Simulation summary

transition-state theory on r2SCAN+rVV10 predicts that the reaction Si-O + HCl → Si-Cl + H-O of one molecule with one Si-O bond in hydrogen-free silicon oxycarbide glass with 9 atomic percent carbon (simulated as Si42C10O64) (cleavage of one 1.68 Å bond chosen for a low-lying product, between an attacked Si bonded to 3 O and 1 C and a leaving O bridging 2 Si at an angle of 125°) (remark: not checked against measurements; the glass is a bond-switching model; may be several orders of magnitude too high; no tunnelling or back reaction) has a base-10 logarithm of the unimolecular rate constant in s⁻¹ for reaction of the pre-reactive complex at 25 °C of 0.3 and a log10 per-bond rate (s⁻¹, equilibrated with 1 bar of gas, 25 °C) of 0.3.
r2SCAN+rVV10 gives a vacuum-separated ZrO2 (001) slab containing 12 cation planes and constructed from the non-centrosymmetric orthorhombic structure (space group Pca2_1) (polar axis [001], adsorbed species: OH⁻ (positive face) and H⁺ (negative face), 1 each per 27 Å²) (remark: not checked against measurements) a polar displacement at the film centre normalised to bulk, projected on the bulk polarisation direction of 109 %, an absolute in-plane polar displacement of the cations with respect to the anions at mid-film of 0.002 Å and an out-of-plane cation displacement relative to the anions at the slab centre (towards the positive face) of 0.314 Å.
r2SCAN ΔSCF on r2SCAN+rVV10 geometries gives a surface Ti atom (bonded to 8 Si, and to Cl and Al of the adsorbate; 0.1 Å above the adsorbate-free surface's top heavy atom) beside reacted AlCl3 (inserted into a surface bond) on bare (001) surface of C54-TiSi2 (at a coverage of 0.64/nm²) (remark: its lab check passed, but had no case like this; the thin slab distorts; the surface is metastable, as it has a lower form; other products may be lower) a titanium 2p3/2 core-electron binding energy shift (ΔCEBE) from the same level in the substrate of 0.80 eV, an initial-state contribution to the Ti 2p3/2 core-level shift relative to the substrate peak of 1.25 eV and a Ti 2p3/2 core-level shift from the substrate line (final-state part only) of -0.45 eV.
ωB97X-D3(BJ) predicts that gaseous V(OiPr)3⁺ (doublet, cation of: triisopropoxovanadium) has an E_ZPE of 8.095 eV.
harmonic transition-state theory on RPBE//rev-vdW-DF2 predicts that the reaction Ru(C6H6)(chd)* → Ru(cyclo[CCHCHCHCHCH])(chd)* + H* on Ru(0001) precovered with 2.5 CN per nm² (1.59 nm² cell, chd: 1,3-cyclohexadiene) (remark: any barrier to entering the layer is left out) has a base-10 logarithm of the reaction probability per incident gas molecule at 300 °C, if not blocked by the layer of -10.5.
harmonic transition-state theory on optB88-vdW//rev-vdW-DF2 gives the elementary step TiI4* + H* → TiI3* + HI* on TiSi(210) with Si termination (b < c < a setting) (remark: the same calculation in rev-vdW-DF2 missed its lab check on barriers; probably too high; no saddle, and the path may rise further) a common logarithm of the rate constant of the forward reaction in s⁻¹ per site, at 200 °C and unit coverages of -5.8, a common logarithm of the rate constant of the forward reaction in s⁻¹ per site, at 300 °C and unit coverages of -2.3, a common logarithm of the rate constant of the forward reaction in s⁻¹ per site, at 400 °C and unit coverages of 0.2 and a log10 kb (s⁻¹ per site, unit coverages) at 300 °C of 5.3.
rev-vdW-DF2 predicts that SiH2(NEt2)2 adsorbed on bare cubic TaN(100), distorted (undissociated, 0.65 molecules/nm²) (remark: the same calculation in r2SCAN+rVV10 missed its lab check; the thin slab distorts; the surface is metastable, as it has a lower form) has an energy of adsorption, negative when adsorption is favorable of -2.59 eV.
RPBE-D3//r2SCAN+rVV10 predicts that atomic S adsorbed on fluorinated α-Al2O3(0001), with 15.3 bridging F per nm² (surface coverage 0.73 /nm²) (remark: not checked against measurements) has an energy of adsorption, negative when adsorption is favorable of -0.13 eV.
ωB97M-V/SMD//B3LYP-D4 with no outer waters and a literature proton hydration energy predicts that the dissociation of [Ta(O2)2(OH)2(H2O)]⁻ into [Ta(O2)2(OH)3]²⁻ and H⁺ in water (ligand, in any protonation state: peroxide) (remark: this method missed its lab check; the method's mean absolute error on like measurements is 4.1 log units) has an acid dissociation constant (pKa) at 25 °C of 7.6 and a standard-state reaction Gibbs free energy (25 °C) of 43.4 kJ mol⁻¹.
ωB97M-V//ωB97X-D3(BJ) gives gaseous IrH2Cl (name: chlorodihydridoiridium) an Ir 5d weight in the hole orbital created by vertical ionization of 74 %, a Cl 3p weight in the hole orbital created by vertical ionization of 25 % and a root-mean-square radius of the orbital emptied on vertical ionisation of 1.5 Å.
r2SCAN-D4//ωB97X-D3(BJ) predicts that the gas-phase ion-pair formation e⁻ + Htfac → CH3C(O)CHCCF3⁺ (as loosely held pieces) + OH⁻ + e⁻ (parent molecule: trifluoroacetylacetone (enol)) (remark: not checked against measurements) has a thermodynamic threshold (T = 0 K) of 11.31 eV.
r2SCAN gives H_i defect in amorphous In-Ga-Zn oxide, cation ratio In:Ga:Zn = 3:2:1 (H in a hydroxyl, charge state q = -1, hydroxyl O attached to Ga at 1.98 Å and to In at 2.17 Å, next O 2.36 Å from this H) (remark: a learned potential made the glass; this method's wavenumbers just missed their lab check) a harmonic vibrational frequency of the O-H stretch of 3551 cm^-1, an O-H bond length of 0.978 Å and a net atomic charge of H from Bader analysis of 0.60 e.
binary-encounter-Bethe (BEB) theory on Hartree-Fock orbitals with an ωB97M-V threshold predicts that gaseous ZnMeF (name: fluoro(methyl)zinc) (remark: not checked against measurements) has a total EI cross section (100 eV) of 6.35 Å², a total EI cross section (200 eV) of 5.65 Å², a total EI cross section (500 eV) of 3.77 Å² and a total EI cross section (1000 eV) of 2.45 Å².
PBEsol ΔSCF on r2SCAN geometries predicts that a Hf atom (bonded to 6 O at 2.02 to 2.24 Å and 1 C at 2.74 Å; 2.8 Å into the monoclinic HfO2(001) from the electrode's outer plane) in a stack of monoclinic HfO2(001) sandwiched between TaC(001) electrodes (remark: atoms' shifts narrowly missed their lab check; one small model of the interface; a final state screened by an electron from the metal, up to 1 eV under the poorly screened one; the oxide's binding energies are probably too high) has a Hf 4f binding energy relative to gas-phase HfF4 (solid referenced to the Fermi level, gas to the vacuum level) of -8.30 eV.
HSE06 predicts that a substitutional Ta impurity at the Ga site in zinc-blende GaP in F-43m, no. 216 has a nearest-neighbour Ta–P distance, charge state -1 of 2.40 Å and a displacement of Ta from the lattice site in charge state -1 of 0.09 Å.
HSE06 on r2SCAN+rVV10 geometries predicts that Pca2₁ HfO2 with 18.8% Ga on cation sites, compensated by vacancies on 4.69% of O sites (zero external stress, single Hf26Ga6O61 SQS cell, concerted ferroelectric switching by O migration across the cation layers via Pbcm) (remark: not checked against measurements) has a polarisation switching barrier of 200.8 meV per formula unit.
ωB97M-V//ωB97X-D3(BJ) gives gaseous Fe(C2H4)(CO)4 (name: tetracarbonyl(ethylene)iron) a contribution of iron 3d atomic orbitals to the molecular orbital holding the excess electron in the dissociated anion of 50 %, a contribution of carbon 2p atomic orbitals to the molecular orbital holding the excess electron in the dissociated anion of 26 %, a contribution of oxygen 2p atomic orbitals to the molecular orbital holding the excess electron in the dissociated anion of 17 % and an rms radius of the added electron's orbital after fragmentation of the anion of 1.7 Å.
optB88-vdW//rev-vdW-DF2 predicts that *AlH(CH3)2 + *RhCl(CO)2 → *AlH(CH3)2Cl + *Rh(CO)2 on the mixed Al/Rh-terminated RhAl(110) surface (remark: the same calculation in rev-vdW-DF2 missed its lab check; a bond is so stretched that an adsorbate may be little more than its pieces; the barrier may be far too high, as the path may not begin at the reactant's lowest pose) has an activation energy Ea (reference: reactants adsorbed separately) of 0.30 eV.
vdW-DF2 predicts that atomic H adsorbed on bare Nb(110) (coverage 0.81 per nm²) has a shortest adsorbate–surface H–Nb distance of 2.06 Å.
HSE06 gives a substitutional W impurity at the Si site in 4H-SiC (most favourable atomic arrangement for each defect charge) (remark: not checked against measurements) an E_f(strained) − E_f(unstrained) for q = +2 at EF = E_VBM, hydrostatic ΔV/V0 = -1.5% of 120 meV, an E_f(strained) − E_f(unstrained) for q = +2 at EF = E_VBM, hydrostatic ΔV/V0 = +1.5% of -116 meV, an E_form(ε_biax = -2%) − E_form(ε_biax = 0), (001) plane, q = +2, EF = EV of 524 meV, an E_form(ε_biax = +2%) − E_form(ε_biax = 0), (001) plane, q = +2, EF = EV of -198 meV, a change in defect formation energy at -1% strain under uniaxial stress along [100] for charge state +2, most favorable orientation, Fermi level at the VBM of 206 meV and a change in defect formation energy at +1% strain under uniaxial stress along [100] for charge state +2, most favorable orientation, Fermi level at the VBM of -6 meV.
ωB97X-D3(BJ) gives the reactant complex of the gas-phase protolysis GaF3 + HCl → GaClF2 + HF (singlet) a distance between the Ga and F atoms whose bond is broken in the reaction of 1.76 Å, a MBO(Ga–F) for the bond broken during the reaction of 0.97, a distance between the H and Cl atoms whose bond is broken in the reaction of 1.29 Å, a MBO(H–Cl) for the bond broken during the reaction of 0.94, a d(Ga–Cl) for the bond formed by the reaction of 2.52 Å and a bond order (Mayer) of the Ga–Cl bond formed on going from reactants to products of 0.35.
rev-vdW-DF2 gives CH3CH(CH3)OH on Mo(110) (remark: this method missed its lab check on binding energies) a harmonic ΔG_ads at 200 °C, 10 Pa of 0.24 eV, a harmonic ΔG_ads at 300 °C, 10 Pa of 0.49 eV and a harmonic ΔG_ads at 400 °C, 10 Pa of 0.74 eV.
r2SCAN gives an extra Mo atom in organosilicate glass (SiCOH) with one methyl group to each Si (charge +1, mean over cells' lowest sites) (remark: the glass is a bond-switching model) an atoms-in-molecules (AIM) charge on Mo of 1.28 e and a total spin moment of the cell of 3.7 μB.
PBEsol (partly with r2SCAN force constants) + T-matrix and Boltzmann transport gives a substitutional Na impurity at the Ga site in zinc-blende GaAs ([defect] = 1×10²⁰ cm⁻³, q = -2, ignoring scattering from mobile carriers) (remark: the same calculation in r2SCAN missed its lab check on dopants that give free carriers; the defect's scattering is probably a little low; rough, as an atom is too loosely held to be harmonic) a κph at T = 200 K of 21.1 W/m·K, a κph at T = 400 K of 12.7 W/m·K and a κph at T = 600 K of 9.11 W/m·K.